When Ag2SrSiS4 (space group I222) is calculated with r²SCAN (remark: signs depend on the cell's orientation), the piezoelectric stress coefficient (e14) is -0.16 C/m², the piezoelectric stress coefficient (e25) is -0.01 C/m² and the piezoelectric stress coefficient (e36) is -0.12 C/m².